Simulation summary

We ran r2SCAN meta-GGA on Zn-site Nb in cubic Zn4SeS3 in P-43m (ordered alloy) and found that its Nb–S nearest-neighbour bond length for charge +2 is 2.37 Å, its Nb dopant offset from the lattice site at q = +2 is 0.05 Å, its Nb–S nearest-neighbour bond length for charge +1 is 2.45 Å, its Nb dopant offset from the lattice site at q = +1 is 0.04 Å, its Nb–S nearest-neighbour bond length for charge 0 is 2.43 Å and its Nb dopant offset from the lattice site at q = 0 is 0.34 Å.

We ran HSE06 hybrid DFT on Ge-site Nb in triclinic Ge4SeS3 in P-1 (atomically ordered alloy, substitution at the 2i Wyckoff site, 3 neighbouring S atoms, average site–S distance 2.44 Å) and found that its Nb–S nearest-neighbour bond length for charge -1 is 2.51 Å, its Nb dopant offset from the lattice site at q = -1 is 0.81 Å, its Nb–S nearest-neighbour bond length for charge -2 is 2.50 Å and its Nb dopant offset from the lattice site at q = -2 is 0.85 Å.